| Compound | Symmetry | Case | Theory | Remark | Adsorption energy per F atom (against ½ F2, negative if bound, without zero-point energy) [eV] |
|---|---|---|---|---|---|
| Rh | Fm-3m | free-standing 1.14 nm thick (100) film, 6 atomic layers, with 6.9 F atoms/nm² adsorbed in an ordered layer on the top face | r²SCAN | not checked against measurements | -3.02 |
| NiSi2 | Fm-3m | free-standing 1.24 nm thick (111) film, 12 atomic layers, both faces Si-terminated and cut 0.78 Å above the next Ni layer, with 8 F atoms/nm² adsorbed in an ordered layer on the top face | PBEsol on rescaled r2SCAN geometries | not checked against measurements | -3.99 |
| NiAl | Pm-3m | free-standing 0.74 nm thick (111) film, 9 atomic layers, both faces Al-terminated, with 7.1 F atoms/nm² adsorbed in an ordered layer on the top face | RPBE on rescaled r2SCAN geometries | not checked against measurements | -4.21 |
| Cu | Fm-3m | free-standing 0.72 nm thick (100) film, 4 atomic layers, with 7.8 F atoms/nm² adsorbed in an ordered layer on the top face | PBEsol on rescaled r2SCAN geometries | not checked against measurements | -2.98 |